CCHCHC(CC)CC_ads on ruthenium (10-11) | rev-vdW-DF2 | minimum adsorbate–surface C–Ru distance 2.02 Å | d_max(C-C) within the adsorbate 1.50 Å
Si0.5Ge0.5(100)(2×1) with two Cl per dimer (one on each atom), etch step (*Ge)2SiCl2 + HCl(g) → (*Ge)SiCl3 + *GeH (HCl breaking the Si-Ge back bond; once the site has reacted with 1 HCl), reacting Si: initial d(Si-Cl) = 2.05, 2.07 Å, d(Si-Ge) = 2.40, 2.41 Å, 2.41 Å bond broken, 1.22 nm² supercell | r2SCAN+rVV10 (remark: not checked against measurements; includes the strain of a crowded layer; one random arrangement of the alloy) | adsorption energy E_ads before reaction (negative = exothermic) -0.18 eV | net energy change from non-interacting reactants to product at the preferred site among those tested -0.59 eV
gas-phase reaction Si(OCH3)3(CH2CH2CH3) + HOSiH2OSiH2OH → Si(OCH3)2(CH2CH2CH3)(OSiH2OSiH2OH) + CH3OH, second reactant: a molecular model of a pair of neighbouring silanols; surface modeled: silica | transition-state theory with Eckart tunneling on PBE0-D3(BJ)//ωB97X-D3(BJ) (remark: not checked against measurements; a proton relay through the neighboring OH wasn't searched, and can be far lower) | log10 k_HPL at 100 °C (k in cm³/molecule/s) -24.7 | log10 k_HPL at 200 °C (k in cm³/molecule/s) -23.2 | log10 k_HPL at 300 °C (k in cm³/molecule/s) -22.2 | log10 k_HPL at 400 °C (k in cm³/molecule/s) -21.4
Al2 Cu1 (I4/mcm), platinum substitutional on copper | optB86b-vdW on r2SCAN geometries (remark: not checked against measurements) | heat of solution of platinum (references: bulk Pt and bulk Cu) -1.68 eV